tetragonal Mg₃In₅ (space group I4/mmm)
functional: r2SCAN
absorption of a small sphere in water (400 to 700 nm): 4.7 μm²/μm³
absorption of a small sphere in water (700 to 1350 nm): 1.4 μm²/μm³